Simulation summary

[PBEsol] SrRhGa (P4/nmm): density of states within about 0.2 eV of the Fermi level = 0.310 states/eV per atom, shear modulus (Hill average) = 28.51 GPa, Young's modulus (Hill average) = 69.47 GPa, elastic constant C11 = 107.6 GPa, elastic constant C12 = 36.83 GPa, elastic constant C13 = 22.09 GPa
[r²SCAN] MgAg2SiS4 (I-4): formation energy = -0.81 eV/atom
[SevenNet-l3i5 (machine-learned potential)] CsK₂Na₂H₅ (C2/m): formation energy = -0.15 eV/atom
[SevenNet-0 (machine-learned potential)] Mg₆HgO₇ (I4/mmm): volume = 10.7 Å³/atom